crystal & symmetry & system & method & remark & result \\
\hline
Hf2GeSiO8 & I-4 & - & HSE06@PBE & - & calculated E$_{g}$ 6.37 eV \\
CoNi$_{4}$Al$_{5}$ & Cmmm & - & LDA & - & magnetic moment per atom 0.00 μ_B/atom \\
ordered Ge$_{0.25}$Si$_{0.75}$O$_{2}$ & Cmmm & neutral missing Si atom (v$_{\mathrm{Si}}$) (site 1 of 2), relative to the pure elements, supercell of 24 atoms & r²SCAN & doubtful: it includes the strain energy of another functional's geometry & defect formation enthalpy ΔH$_{f}$ 14.78 eV \\
Ni$_{3}$Ga$_{4}$ & C2/m & - & LDA (VWN) & - & calculated E$_{g}$ 0.00 eV \\
Sn$_{2}$Pt$_{2}$S$_{7}$Se & Cm & - & PBE+D3(BJ) & - & electron effective mass 0.45 m0 \\
In$_{3}$Al$_{2}$As$_{4}$Sb & R3m & - & GGA-PBE & - & Voigt–Reuss–Hill shear modulus 17.81 GPa; Hill-averaged Young's modulus 47.84 GPa; second-order elastic constant C$_{11}$ 73.64 GPa; second-order elastic constant C$_{12}$ 49.48 GPa; second-order elastic constant C$_{13}$ 27.33 GPa; second-order elastic constant C$_{33}$ 101.8 GPa \\
InGa3Se3S & P3m1 & neutral Ga vacancy (site 3 of 3), 32-atom cell, from the pure elements & vdW-DF2 & doubtful: it includes the strain energy of another functional's geometry & defect formation enthalpy ΔH$_{f}$ 2.11 eV \\
Ba2AlTaO6 & Fm-3m & neutral Ba vacancy, 40-atom cell, from the pure elements & MACE-MPA-0+D3(BJ) (machine-learned potential) & - & defect formation enthalpy ΔH$_{f}$ 8.04 eV \\